We ran DFT (r2SCAN) on CrNiRh2 [No. 139] and found that its unscreened Drude plasma energy is 5.32 eV, its lowest plasmon energy is 9.15 eV, its localised surface plasmon Q factor (−ε1/ε2) for 633 nm light is 0.56, its solar absorptivity of the opaque material is 27 %, its T_lum (film thickness 10 nm) is 16 % and its average interband ε₂ between 800 and 2500 nm is 72.

When RhAu8 [I4/mmm] is calculated with DFT (r2SCAN), the unscreened Drude plasma energy is 5.92 eV, the lowest principal unscreened plasma frequency is 5.85 eV, the lowest plasmon energy is 22.88 eV, the localised surface plasmon Q factor (−ε1/ε2) for 633 nm light is 0.82, the solar absorptivity of the opaque material is 32 % and the T_lum (film thickness 10 nm) is 29 %.

We ran DFT (r2SCAN) on AgBaMg2Zn [No. 107] and found that its unscreened Drude plasma energy is 5.02 eV, its lowest principal unscreened plasma frequency is 4.73 eV, its lowest plasmon energy is 9.05 eV, its localised surface plasmon Q factor (−ε1/ε2) for 633 nm light is 0.69, its solar absorptivity of the opaque material is 26 % and its T_lum (film thickness 10 nm) is 31 %.

When hP16-B3W is calculated with DFT (r2SCAN), the unscreened Drude plasma energy is 2.94 eV, the lowest principal unscreened plasma frequency is 2.57 eV, the solar absorptivity of the opaque material is 52 %, the T_lum (film thickness 10 nm) is 28 %, the hyperbolic bandwidth is 0.04 eV and the average interband ε₂ between 800 and 2500 nm is 15.